Calculated properties

Within r²SCAN, Ge incorporated on the Y sublattice in cubic yttrium oxide (charge -1, on the Y site with 6 O at 2.28 Å) (remark: such values missed their lab check, which had only other elements) is found to have a mean initial-state Y 3d binding energy shift of 2 atoms at 4.2 Å from the defect centre, relative to the pristine crystal of -0.44 eV.